HISS predicts that an O vacancy with added NH near the interface of amorphous HfO₂ on amorphous InGaZn₄O₇ (distance from interface 1 into the amorphous InGaZn₄O₇: 0.6 Å) (remark: one site in one model; a metastable level in HSE06; the passivant doesn't stay bonded at the defect; the same calculation in HSE06 missed its lab check) has a (+2/+1) charge transition level above the VBM of amorphous InGaZn₄O₇ of 1.60 eV.

r2SCAN gives substitutional Si on an Zn site with added H near the amorphous Al₂O₃/amorphous InGaZn₄O₇ interface (distance from interface 1 into the amorphous InGaZn₄O₇: 2.6 Å) (remark: one site in one model; one charge is only metastable; the glass itself may hold the carrier; includes a wider rearrangement of the stack; the same calculation in HSE06 missed its lab check) a (+3/+1) charge transition level above the VBM of amorphous InGaZn₄O₇ of 1.60 eV.